Compound; System; Method; Remark; Result
amorphous Ga-Zn oxide (Ga:Zn = 1:2); "Zn atom (neighbours O at 1.93, 1.93 and 1.99 Å; H at 1.70 Å; nearest metal Ga at 2.95 Å; 1.7 Å from the defect) at interstitial H (charge -1; as H on metal; nearest metals Zn at 1.7 Å, Ga at 1.7 Å, Ga at 2.7 Å, Zn at 2.8 Å and Zn at 3.1 Å)"; r2SCAN ΔSCF; "not checked against measurements; a learned potential made the glass; usually not the lowest form at this charge; without the cell's charged background, about 0.2 eV higher per unit of positive charge"; Zn 2p XPS binding energy shift vs. the mean over Zn atoms in the defect-free film 0.14 eV
Ga-Zn-O in the amorphous phase (Ga:Zn at. ratio 2:1); "Zn atom (neighbours O at 1.93, 1.93, 2.05 and 2.25 Å; nearest metal Ga at 3.03 Å; 3.75 Å from the defect) at interstitial H (charge +1; as a hydroxyl; nearest metals Ga at 2.5 Å, Ga at 2.6 Å, Ga at 2.7 Å, Zn at 2.9 Å and Ga at 2.9 Å)"; HSE06 ΔSCF on r2SCAN geometries; "not checked against measurements; a learned potential made the glass; includes a lasting rearrangement of the glass; without the cell's charged background, about 0.2 eV higher per unit of positive charge"; Zn 2p XPS binding energy shift vs. the mean over Zn atoms in the defect-free film 0.29 eV
In-Zn-O in the amorphous phase (In:Zn at. ratio 1:1); "Zn atom (neighbours O at 1.92, 1.95 and 1.99 Å; H at 1.62 Å; nearest metal Zn at 2.92 Å; 1.62 Å from the defect) at an O vacancy holding two H (charge 0; as two H on metals; the missing O was bonded to 3 In and 1 Zn; nearest metals Zn at 1.9 Å, In at 2.1 Å, In at 2.2 Å, In at 2.8 Å and In at 3.0 Å)"; HSE06 ΔSCF on r2SCAN geometries; "not checked against measurements; a learned potential made the glass"; Zn 2p XPS binding energy shift vs. the mean over Zn atoms in the defect-free film 0.32 eV
amorphous multicomponent oxide with In, Ga and Zn cations in a mole ratio of 1:1:2; "metal with a share of the trapped electrons at an O vacancy holding one H (charge -1; with two electrons trapped on metals)"; r2SCAN ΔSCF; "not checked against measurements; a learned potential made the glass; without the cell's charged background, about 0.2 eV higher per unit of positive charge; most sites may ionize in a larger cell; some sites include a lasting rearrangement of the glass; most sites are probably less stable than at charge +1"; "Zn 2p XPS binding-energy shift from the element's average in the defect-free film (mean over 14 Zn-occupied sites) -0.02 eV; minimum Zn 2p core-level shift (CLS) across 14 Zn sites, referenced to the mean Zn binding energy in the defect-free film -0.43 eV; XPS binding-energy shift of Zn 2p from the zinc average in the defect-free film (highest value among 14 sites where the probed atom is Zn) 0.64 eV"
amorphous multicomponent oxide with In, Ga and Zn cations in a mole ratio of 5:1:3; "nearest metal to an H on metal at an O vacancy holding one H (charge -1; with two electrons trapped on metals)"; HSE06 ΔSCF on r2SCAN geometries; "not checked against measurements; a learned potential made the glass; without the cell's charged background, about 0.2 eV higher per unit of positive charge; most sites may ionize in a larger cell; most sites are probably less stable than at charge +1"; "chemical shift of the Zn 2p binding energy with respect to its average in the defect-free film, averaged over the 7 Zn atoms bound to 3 O and 1 H -0.04 eV; chemical shift of the Zn 2p binding energy with respect to its average in the defect-free film, averaged over the 3 Zn atoms bound to 4 O and 1 H -0.41 eV"
amorphous In-Zn oxide (In:Zn = 1:2); "Zn atom (neighbours O at 1.99, 2.00 and 2.01 Å; H at 1.61 Å; nearest metal Zn at 3.05 Å; 1.61 Å from the defect) at interstitial H (charge -1; as H on metal; nearest metals Zn at 1.6 Å, Zn at 1.8 Å, Zn at 2.5 Å, In at 2.9 Å and Zn at 3.3 Å)"; LAK ΔSCF on r2SCAN geometries; "not checked against measurements; a learned potential made the glass; usually not the lowest form at this charge; without the cell's charged background, about 0.2 eV higher per unit of positive charge"; Zn 2p XPS binding energy shift vs. the mean over Zn atoms in the defect-free film -0.02 eV
In-Zn-O in the amorphous phase (In:Zn at. ratio 2:1); "Zn atom (with a share of the trapped electrons; neighbours O at 1.95, 1.99 and 2.13 Å; nearest metal In at 2.60 Å; 3.48 Å from the defect) at interstitial H (charge -1; as a hydroxyl; nearest metals Zn at 2.4 Å, In at 2.8 Å, In at 2.9 Å, In at 3.0 Å and In at 3.1 Å)"; r2SCAN ΔSCF; "not checked against measurements; a learned potential made the glass; metals trap two of the electrons, and in HSE06 such forms are almost never as stable as charge +1; without the cell's charged background, about 0.2 eV higher per unit of positive charge"; Zn 2p XPS binding energy shift vs. the mean over Zn atoms in the defect-free film 0.31 eV
Ga-Zn-O in the amorphous phase (Ga:Zn at. ratio 1:5); "Zn atom (neighbours O at 1.91, 1.93, 2.00 and 2.02 Å; nearest metal Zn at 2.78 Å), quenched, defect-free, sample ID 5"; HSE06 ΔSCF on r2SCAN geometries; "not checked against measurements; a learned potential made the glass"; Zn 2p XPS binding energy shift vs. the mean over Zn atoms in the defect-free film -0.20 eV